First-principles data

| Formula | Symmetry | Functional | Result |
|---|---|---|---|
| SbSe | Imm2 | r2SCAN+rVV10 | minimum Sb–Se interatomic distance 2.66 angstrom |
| RbMgAsCl6 | P312 | r2SCAN+rVV10 shifted to the HSE06 gap | direct absorption onset at α = 1 μm⁻¹ 4.54 eV; computed absorption onset relative to the band gap 0.02 eV; direct absorption onset at α = 10 μm⁻¹ 4.57 eV; direct absorption coefficient at 589 nm 0.00 per μm; η_max of an ideal 0.5 μm thick solar cell (direct transitions only) 0.0 % |
| In2SnSbTe4 | P2/m, monoclinic | r2SCAN+rVV10 | elastic tensor component C46 17.1 GPa |
| BaEuPBr | R3m, rhombohedral | r2SCAN+rVV10 | reflectivity (450 nm) 24 %; reflectivity (550 nm) 21 %; reflectivity (633 nm) 22 %; reflectivity (650 nm) 22 % |
| C16H17NO3S2 | P-1 | r2SCAN+rVV10 shifted to the HSE06 gap | long-wavelength refractive index 1.85; high-frequency relative permittivity 3.41; refractive index n (λ = 589 nm) 1.92; optical anisotropy Δn in the long-wavelength limit 0.348; 589 nm birefringence 0.439; Vd 12 |
| EuRuRhGe2 | I-4m2, tetragonal | DFT-r2SCAN | Eu 5d projected DOS at the Fermi level (states/eV per Eu atom) 0.27; Eu 4f projected DOS at the Fermi level (states/eV per Eu atom) 1.35; Ru 4d projected DOS at the Fermi level (states/eV per Ru atom) 0.59; Rh 4d projected DOS at the Fermi level (states/eV per Rh atom) 0.25; Ge 4s projected DOS at the Fermi level (states/eV per Ge atom) 0.032; Ge 4p projected DOS at the Fermi level (states/eV per Ge atom) 0.20 |
| Cu3TiS4 | P-43m, cubic | DFT-r2SCAN | elastic tensor component C11 82.9 GPa; elastic tensor component C12 16.7 GPa; elastic tensor component C44 9.6 GPa |
| Sc6GeS3 | P21/m | DFT-r2SCAN | Sc 3d projected DOS at the Fermi level (states/eV per Sc atom) 0.96; Ge 4s projected DOS at the Fermi level (states/eV per Ge atom) 0.006; Ge 4p projected DOS at the Fermi level (states/eV per Ge atom) 0.12; S 3p projected DOS at the Fermi level (states/eV per S atom) 0.046 |
| Ca2Ga2SiO6(OH)2 | I-42m, tetragonal | DFT-r2SCAN | elastic tensor component C11 152 GPa; elastic tensor component C12 63.3 GPa; elastic tensor component C13 71.2 GPa; elastic tensor component C33 146 GPa; elastic tensor component C44 48.0 GPa; elastic tensor component C66 41.7 GPa |
| ScCo3Zn9 | C2/m | DFT-r2SCAN | ρλ along the worst axis 25.0 ×10⁻¹⁶ Ω m²; spin polarization of the current 42 % |
| La2Ni15Ag2 | R-3m, rhombohedral | DFT-r2SCAN | average partial charge on lanthanum by Bader partitioning 1.50 e; average partial charge on nickel by Bader partitioning -0.19 e; average partial charge on silver by Bader partitioning -0.11 e |
| Tl3ZnMn2F9 | P-3m1 | r2SCAN+U | computed minimum direct band gap 3.54 eV; computed Eg (with SOC) 3.35 eV |
| K3Na3MnCl8 | R-3m | r2SCAN+U+rVV10 | ΔHf -2.05 eV atom⁻¹ |
| manganese metastannate | C2/c, monoclinic | r2SCAN+U shifted to the HSE06 gap | computed absorption onset relative to the band gap 0.79 eV; direct absorption onset at α = 10 μm⁻¹ 4.71 eV; direct absorption coefficient at 589 nm 0.00 per μm; η_max of an ideal 0.5 μm thick solar cell (direct transitions only) 3.0 % |
| CuMgP2O7 | P-1, triclinic | r2SCAN+U | E_above_hull 28 meV atom⁻¹; density 3.51 g/cm^3 |
| Cs2Pr2PaS6 | C2/m | r2SCAN+rVV10 shifted to the HSE06 gap | refractive index at 589 nm at 27° to the c axis 2.03; refractive index at 589 nm for light polarized at 10° to a 2.29; refractive index for 589 nm light polarised parallel to the b-axis 2.54 |